Computed values

Formula, Symmetry, Functional, Remark, Mixing energy relative to MoS₂ and NbS₂ in the R3m structure [meV per atom]
NbMoS₄, Pm, LDA, doubtful: it includes the strain energy of another functional's geometry, 3.417
Nb₃MoS₈, R3m, r2SCAN, doubtful: it includes the strain energy of another functional's geometry, 6.283